Calculated properties

Task: estimate the r²SCAN+rVV10 result for V<sub>Sc</sub><sup>×</sup> (site 4 of 4) in monoclinic Sc<sub>4</sub>InAl<sub>2</sub>N<sub>7</sub> (No. 8) (42-atom simulation cell) (remark: doubtful: the moment doesn't fit the electron count, so bands are partly filled on this k-mesh).
Answer: net spin magnetisation per cell 1.172 μ_B and largest local spin magnetic moment μ<sub>spin</sub> 0.481 μ_B

Q: What does PBEsol+D3 give for Te<sub>Br</sub> (site 1 of 3) in orthorhombic sodium tetrabromogallate (No. 62) (sublattice concentration 1/16)?
A: The net spin magnetisation per cell is 1 μ_B and the largest local spin magnetic moment μ<sub>spin</sub> is 0.390 μ_B.

Task: estimate the PBEsol result for Pb<sub>Sc</sub> in tetragonal BaSc<sub>2</sub>O<sub>4</sub> (No. 141) (sublattice concentration 1/8) (remark: doubtful).
Answer: net spin magnetisation per cell 0.489 μ_B and largest local spin magnetic moment μ<sub>spin</sub> 0.080 μ_B

Q: What does LDA give for P<sub>Si</sub> (site 1 of 2) in monoclinic CsSiTe<sub>3</sub> (No. 9) (sublattice concentration 1/8) (remark: doubtful)?
A: The net spin magnetisation per cell is 0.329 μ_B and the largest local spin magnetic moment μ<sub>spin</sub> is 0.113 μ_B.

Q: What does r²SCAN give for V<sub>Na</sub><sup>×</sup> (site 1 of 2) in monoclinic Na<sub>2</sub>ZnO<sub>2</sub> (No. 14) (40-atom simulation cell)?
A: The net spin magnetisation per cell is 0.921 μ_B and the largest local spin magnetic moment μ<sub>spin</sub> is 0.164 μ_B.

Q: What does r²SCAN+rVV10 give for V<sub>F</sub><sup>×</sup> (2-fold site) in orthorhombic AgNi<sub>2</sub>GaF<sub>8</sub> (No. 65) (24-atom simulation cell)?
A: The net spin magnetisation per cell is 7 μ_B and the largest local spin magnetic moment μ<sub>spin</sub> is 1.770 μ_B.

Q: What does EV93 give for P<sub>O</sub> in delafossite silver aluminum oxide (No. 166) (sublattice concentration 1/26)?
A: The net spin magnetisation per cell is 0.997 μ_B and the largest local spin magnetic moment μ<sub>spin</sub> is 0.305 μ_B.

Q: What does r²SCAN give for a neutral Li interstitial in EuCl2 (Pnma) (24-atom cell)?
A: The net spin magnetisation per cell is 57 μ_B and the largest local spin magnetic moment μ<sub>spin</sub> is 7.022 μ_B.

Q: What does SCAN+rVV10 give for V<sub>As</sub><sup>×</sup> in tetragonal BaCuAsS<sub>4</sub> (No. 82) (28-atom simulation cell)?
A: The net spin magnetisation per cell is 0.999 μ_B and the largest local spin magnetic moment μ<sub>spin</sub> is 0.261 μ_B.

Q: What does r²SCAN give for N<sub>O</sub> (site 1 of 3) in tetragonal AlHfNbO<sub>6</sub> (No. 102) (N doping level: 8.33%)?
A: The net spin magnetisation per cell is 1 μ_B and the largest local spin magnetic moment μ<sub>spin</sub> is 0.692 μ_B.

Task: estimate the r²SCAN+D3(BJ)-ATM result for Au<sub>Zn</sub> in tetragonal ZnGaAlS<sub>4</sub> (No. 82) (sublattice concentration 1/5).
Answer: net spin magnetisation per cell 1 μ_B and largest local spin magnetic moment μ<sub>spin</sub> 0.269 μ_B

Task: estimate the PBEsol result for La<sub>Ba</sub> in tetragonal CsLi<sub>2</sub>BaBr<sub>5</sub> (No. 123) (sublattice concentration 1/4).
Answer: net spin magnetisation per cell 1 μ_B and largest local spin magnetic moment μ<sub>spin</sub> 0.414 μ_B

Task: estimate the rVV10 result for Sb<sub>Te</sub> (site 1 of 3) in trigonal Ga<sub>4</sub>Al<sub>4</sub>Te<sub>3</sub>Se<sub>5</sub> (No. 156) (sublattice concentration 1/9) (remark: doubtful).
Answer: net spin magnetisation per cell 0.345 μ_B and largest local spin magnetic moment μ<sub>spin</sub> 0.045 μ_B

Task: estimate the PBEsol result for Cl substituting for O (next to 2 Ge and 1 Ti) in TiGeO4 (Pmc21) (1 in 16) (remark: doubtful: the moment doesn't fit the electron count, so bands are partly filled on this k-mesh).
Answer: net spin magnetisation per cell 0.860 μ_B and largest local spin magnetic moment μ<sub>spin</sub> 0.178 μ_B

Task: estimate the BEEF-vdW result for O<sub>N</sub> (4-fold site) in rhombohedral sodium azide (sublattice concentration 1/39).
Answer: net spin magnetisation per cell 1 μ_B and largest local spin magnetic moment μ<sub>spin</sub> 0.354 μ_B

Task: estimate the r²SCAN result for a neutral Cs vacancy in cubic CsCdCl3 (Pm-3m) (35-atom cell) (remark: doubtful).
Answer: net spin magnetisation per cell 0.352 μ_B and largest local spin magnetic moment μ<sub>spin</sub> 0.016 μ_B

Task: estimate the PBEsol result for Mn<sub>Fe</sub> (site 1 of 2) in beta-iron disilicide (sublattice concentration 1/8).
Answer: net spin magnetisation per cell 1 μ_B and largest local spin magnetic moment μ<sub>spin</sub> 0.837 μ_B

Q: What does BLYP give for Cd<sub>Sc</sub> in monoclinic ScInGaN<sub>3</sub> (No. 9) (sublattice concentration 1/6)?
A: The net spin magnetisation per cell is 1 μ_B and the largest local spin magnetic moment μ<sub>spin</sub> is 0.226 μ_B.

Q: What does GAM give for Ir<sub>Ga</sub> in β-gallium(III) nitride (sublattice concentration 1/16)?
A: The net spin magnetisation per cell is 1.968 μ_B and the largest local spin magnetic moment μ<sub>spin</sub> is 1.117 μ_B.

Task: estimate the HSE06 result for Cr<sub>Ga</sub> in chalcopyrite copper gallium ditelluride (sublattice concentration 1/10).
Answer: net spin magnetisation per cell 3 μ_B and largest local spin magnetic moment μ<sub>spin</sub> 3.781 μ_B

Q: What does PBEsol give for Mo substituting for Sn in Cd2SnO4 (Pbam) (1 in 4) (remark: doubtful: the moment doesn't fit the electron count, so bands are partly filled on this k-mesh)?
A: The net spin magnetisation per cell is 1.407 μ_B and the largest local spin magnetic moment μ<sub>spin</sub> is 0.734 μ_B.

Q: What does PBEsol give for Na<sub>Si</sub> in alpha-quartz silicon dioxide (Na doping level: 11.1%) (remark: doubtful: the cells may differ in a second way, such as a distortion that only some of them made, so their differences needn't come from the stated change)?
A: The net spin magnetisation per cell is 1 μ_B and the largest local spin magnetic moment μ<sub>spin</sub> is 0.379 μ_B.

Q: What does r²SCAN give for Cr<sub>Mg</sub><sup>×</sup> in orthorhombic MgScCrS<sub>4</sub> (No. 74) (28-atom simulation cell)?
A: The net spin magnetisation per cell is 16 μ_B and the largest local spin magnetic moment μ<sub>spin</sub> is 3.388 μ_B.

Task: estimate the r²SCAN+D3(BJ) result for As<sub>Se</sub> (site 5 of 8) in trigonal Ga<sub>3</sub>AlSe<sub>4</sub> (No. 156) (sublattice concentration 1/24) (remark: doubtful).
Answer: net spin magnetisation per cell 0.125 μ_B and largest local spin magnetic moment μ<sub>spin</sub> 0.035 μ_B

Task: estimate the BEEF-vdW result for Bi<sub>Ge</sub> in orthorhombic YAlGeO<sub>5</sub> (No. 55) (sublattice concentration 1/4) (remark: doubtful).
Answer: net spin magnetisation per cell 0.499 μ_B and largest local spin magnetic moment μ<sub>spin</sub> 0.095 μ_B

Q: What does PBEsol+D3(BJ) give for H<sub>O</sub> in cubic monocalcium silicate perovskite (No. 221) (sublattice concentration 1/24)?
A: The net spin magnetisation per cell is 0.959 μ_B and the largest local spin magnetic moment μ<sub>spin</sub> is 0.176 μ_B.

Task: estimate the r²SCAN result for a neutral K vacancy in KReO4 (I41/a) (24-atom cell).
Answer: net spin magnetisation per cell 1 μ_B and largest local spin magnetic moment μ<sub>spin</sub> 0.161 μ_B

Q: What does r²SCAN+rVV10 give for Ta substituting for Zn in wurtzite ZnSe (P63mc) (6.25% Ta)?
A: The net spin magnetisation per cell is 2.929 μ_B and the largest local spin magnetic moment μ<sub>spin</sub> is 1.511 μ_B.

Q: What does PBEsol give for a neutral Ba vacancy (next to 1 I and 10 P) in Ba2P7I (P21/m) (40-atom cell) (remark: doubtful)?
A: The net spin magnetisation per cell is 0.492 μ_B and the largest local spin magnetic moment μ<sub>spin</sub> is 0.070 μ_B.

Task: estimate the SCAN+rVV10 result for Ti<sub>Mg</sub> in B8 magnesium telluride (sublattice concentration 1/36).
Answer: net spin magnetisation per cell 2 μ_B and largest local spin magnetic moment μ<sub>spin</sub> 1.505 μ_B

Q: What does r²SCAN+D3(BJ) give for As substituting for O (6-fold site) in tetragonal SrTiO3 (I4/mcm) (1 in 24)?
A: The net spin magnetisation per cell is 1 μ_B and the largest local spin magnetic moment μ<sub>spin</sub> is 0.392 μ_B.

Q: What does PBEsol give for Ru substituting for Fe in L12 FePd3 (Pm-3m) (1 in 8) (remark: doubtful)?
A: The net spin magnetisation per cell is 32.86 μ_B.